Computed values

Compound & Space group & Case & Functional & Remark & Work function [eV] & experimental value \\
\hline
(0001) hexagonal tantalum disilicide surface & - & 8.8 Å thick layer & DFT (PBE) & - & 4.20 & TaSi2 (P6222): work function 4.71 eV (298 K) \\
(010) NbW surface & Cmmm & 15.9 Å thick layer & DFT (PBEsol) & - & 4.87 & - \\
(101) Ni$_{2}$TlS$_{2}$ surface & I4/mmm & 10.7 Å thick layer & DFT (PBEsol) & - & 4.87 & - \\
(100) Pd$_{2}$Ni$_{3}$ surface & C2/m & 11.0 Å thick layer & DFT (PBEsol) & - & 5.01 & - \\
ZrTiAs$_{2}$Br$_{2}$ & P2/m & atomically thin sheet, 2-layer & optB86b-vdW & - & 5.06 & - \\
HfMoS4 & Pm & sheet, 2 layers & DFT-LDA & - & 6.40 & - \\
GeBi$_{2}$Te$_{4}$ & - & neutral Bi monovacancy (V$_{\mathrm{Bi}}$) (site 2 of 2) in a sheet, 28-atom simulation cell, biaxially strained in-plane by +1% & DFT (PBE) & doubtful & 5.13 & - \\
(11$\bar{2}$0) WC-type tantalum nitride surface & - & 7.4 Å thick layer & r2SCAN meta-GGA & - & 4.57 & TaN (phase not stated): work function 4.3 eV (film, approximate, gate metal) \\
(11$\bar{2}$0) SrZnAlSi$_{2}$ surface & P3m1 & 6.2 Å thick layer & DFT (PBE) & - & 3.46 & - \\
Co6Pd & C2/m & (100) surface, 12.6 Å film & DFT (PBE) & - & 4.65 & - \\
(100) TiAl$_{4}$ surface & C2/m & 3.6 Å thick layer & DFT (PBE) & - & 4.42 & - \\
CoFe & - & (110)-oriented film, thickness ≈ 10 Å, Hf substituted for the outermost Fe & DFT (PBEsol) & - & 3.73 & - \\
(100) ScAu$_{2}$ surface & I4/mmm & 8.8 Å thick layer & r2SCAN meta-GGA & - & 3.95 & - \\
BiSb$_{3}$S$_{3}$Te$_{3}$ & - & substitutional Sn on the Sb site (Sn$_{\mathrm{Sb}}$) (site 2 of 3) in a sheet, 1 of 6 replaced & DFT-LDA & doubtful & 5.22 & - \\
HfNiSi2 & Pmn21 & (100) surface, 5.7 Å film & r2SCAN meta-GGA & - & 4.28 & - \\
(001) HfZr$_{2}$N$_{3}$ surface & I4/mmm & 13.6 Å thick layer & DFT (PBEsol) & - & 2.21 & - \\
(100) rutile rhodium dioxide surface & - & 8.9 Å thick layer & DFT (PBE) & - & 6.32 & - \\
germanium diselenide & - & atomically thin sheet & DFT (PBEsol) & - & 5.67 & - \\
(010) CaBi$_{2}$ surface & Cmcm & 8.4 Å thick layer & DFT (PBE) & - & 3.40 & - \\
(010) niobium diarsenide surface & C2/m & 3.4 Å thick layer & DFT (PBE) & - & 5.02 & - \\
(001) Ni$_{3}$Al$_{4}$ surface & C2/m & 9.0 Å thick layer & DFT (PBEsol) & - & 4.52 & - \\
(001) RuPd$_{2}$NiGe$_{2}$ surface & P$\bar{4}$m2 & 12.8 Å thick layer & DFT-LDA & - & 5.03 & - \\
NbWS2Se2 & Cm & sheet, 1 layer & PBE+D3(BJ) & doubtful & 5.35 & - \\
(100) WIrO$_{4}$ surface & Cmmm & 6.5 Å thick layer & r2SCAN meta-GGA & - & 5.94 & - \\
(100) Au$_{3}$CuSn$_{4}$ surface & C2/m & 5.4 Å thick layer & DFT (PBEsol) & - & 4.57 & - \\
(100) Cu2Sb-type manganese aluminum germanide surface & P4/nmm & 7.7 Å thick layer & DFT (PBEsol) & - & 4.63 & - \\
copper & - & (111)-oriented film, approximately 10 Å thick & DFT (PBE) & - & 4.82 & - \\
Li3Al2 & R-3m & (0001) surface, 14.0 Å film & DFT (PBEsol) & - & 4.21 & - \\
boron antimonide & - & (110)-oriented film, thickness ≈ 8 Å, N substituted for the outermost Sb & DFT (PBE) & - & 5.39 & - \\
silica & - & (110)-oriented film, thickness ≈ 12 Å, Se substituted for the outermost O & DFT-LDA & - & 3.63 & - \\
indium monotelluride & - & (001)-oriented film, thickness ≈ 9 Å, Ga substituted for the outermost In & RPBE & doubtful & 4.24 & - \\
(001) HfPtSi surface & Pnma & 7.5 Å thick layer & DFT (PBEsol) & - & 4.08 & - \\